DFT results

Task: estimate the r²SCAN+rVV10 result for the reaction Cl* + H* → HCl(g) (recombinative desorption) at neighbouring atoms of two dimers in one row (Ge-Cl and Ge-H) on otherwise H-covered Ge(001)-2×1 with its in-plane lattice constant strained by −3.0% (2.41 nm² cell) (remark: the saddle may be that of another motion).
Answer: d(Cl–H) at the TS (bond formed) 1.29 Å, d(Ge–H) at the TS (bond cleaved) 4.10 Å, d(Ge–Cl) at the TS (bond cleaved) 2.86 Å and lower bound on the TS imaginary frequency 134 cm-1